Within r2SCAN+rVV10 with HSE06 band edges, AsSF in P21/m is found to have a p-type doping limit above the VBM of 0.28 eV and a depth of the n-type pinning level below E_C of 1.09 eV.
Within r2SCAN, a (100)-oriented surface of Ni₃Sn intermetallic in No. 59 (Ni₃Sn-terminated, with Ni₃Sn beneath) is found to have a γ_surf of 1.6 J m-2.
Within r2SCAN with HSE06 band edges, F on O's site in Sc2(SeO3)2(SeO4) in P21/c (site 4e at 0.23 0.53 0.48, in equilibrium with the phases into which the crystal would decompose) is found to have an E_form at the VBM (q = +1) of -1.01 eV, an E_form at the VBM (q = 0) of 1.69 eV and an E_form at the VBM (q = -1) of 5.02 eV.
A (0001)-oriented surface of zirconium aluminum carbide (Zr₅Al₃C) in No. 193 (terminated by half a plane of Zr₂C, with Zr₃Al₃ beneath) was studied in r2SCAN, where its γ_surf equals 1.9 J m-2.